Computed values

Within BEEF-vdW, La2ZrTiSi2 (P-4m2, No. 115) is found to have a density of states N(E) averaged over approximately E_F ± 0.4 eV of 1.251 states/eV per atom.

Nb4P2BN (P-3m1, No. 164) (1:1 superlattice) was studied in DFT (PBEsol), where its density of states N(E) averaged over approximately E_F ± 0.4 eV equals 0.410 states/eV per atom.

Within DFT (PBEsol), PtPdNiAl (Pmmm, No. 47) is found to have a density of states N(E) averaged over approximately E_F ± 0.4 eV of 0.859 states/eV per atom, a spin polarisation of the electronic states near the Fermi level of -16.45 %, a maximum atom-resolved spin moment of 0.303 μB and a maximum zone-centre phonon frequency ω_max of the modelled cell of 282.8 cm⁻¹.

IrCo3 (Imm2) was studied in r2SCAN meta-GGA, where its density of states N(E) averaged over approximately E_F ± 0.4 eV equals 0.853 states/eV per atom, its spin polarisation of the electronic states near the Fermi level equals -44.61 % and its maximum atom-resolved spin moment equals 1.941 μB.

L21 Co2FeGa was studied in HSE06 hybrid DFT, where its density of states N(E) averaged over approximately E_F ± 0.4 eV equals 0.512 states/eV per atom, its spin polarisation of the electronic states near the Fermi level equals -50.36 % and its maximum atom-resolved spin moment equals 3.170 μB.

Within AM05, MoCo4Pt (F-43m) (remark: doubtful) is found to have a density of states N(E) averaged over approximately E_F ± 0.4 eV of 1.502 states/eV per atom, a spin polarisation of the electronic states near the Fermi level of -47.41 % and a maximum atom-resolved spin moment of 1.208 μB.

Within MS-PBEl, FeB-type ZrGe is found to have a density of states N(E) averaged over approximately E_F ± 0.4 eV of 0.312 states/eV per atom.

Within r2SCAN meta-GGA, MoWAl10 (P321) (2 + 2 superlattice) is found to have a density of states N(E) averaged over approximately E_F ± 0.4 eV of 0.177 states/eV per atom.

Within rSCAN, HfZrGa2Sn4 (Cmmm, No. 65) (1:1 superlattice) (remark: doubtful: differences from other cells or methods may come from unequal k-meshes, smearings or other settings) is found to have a density of states N(E) averaged over approximately E_F ± 0.4 eV of 0.568 states/eV per atom.

Within TASK, Fe6AlGa (P4/mmm, No. 123) (1:1 superlattice) is found to have a density of states N(E) averaged over approximately E_F ± 0.4 eV of 0.659 states/eV per atom, a spin polarisation of the electronic states near the Fermi level of -57.08 % and a maximum atom-resolved spin moment of 2.653 μB.

Within r2SCAN meta-GGA, LiMgYAg (Pmm2, No. 25) (2:2 superlattice) (remark: doubtful: the cells may differ in a second way, such as a distortion that only some of them made, so their differences needn't come from the stated change) is found to have a density of states N(E) averaged over approximately E_F ± 0.4 eV of 0.728 states/eV per atom.

Within SCAN, Ta2Mo3W3 (Pmmm) (1 + 1 superlattice) is found to have a density of states N(E) averaged over approximately E_F ± 0.4 eV of 0.419 states/eV per atom.

Within mBEEF, TiPt4 (R-3m, No. 166) is found to have a density of states N(E) averaged over approximately E_F ± 0.4 eV of 1.014 states/eV per atom.

InGaBiAs (Pmm2) (1 + 1 superlattice) was studied in DFT (PBEsol), where its density of states N(E) averaged over approximately E_F ± 0.4 eV equals 0.129 states/eV per atom, its G_VRH equals 20.21 GPa, its aggregate Young's modulus Y (VRH) equals 53.10 GPa, its maximum zone-centre phonon frequency ω_max of the modelled cell equals 209.4 cm⁻¹, its Poisson's ratio ν_H in the Hill approximation equals 0.314 and its speed of sound (longitudinal, polycrystalline) equals 3.379 km s⁻¹.

Within BEEF-vdW, Hf2Zr2MnFe3 (P4mm) (2 + 2 superlattice) (remark: doubtful: the average over energy may be far from the value at the Fermi level itself, and can even change the other way) is found to have a density of states N(E) averaged over approximately E_F ± 0.4 eV of 0.685 states/eV per atom.

Within DFT (PBEsol), ZrNiCuAl (P-3m1, No. 164) is found to have a density of states N(E) averaged over approximately E_F ± 0.4 eV of 0.537 states/eV per atom.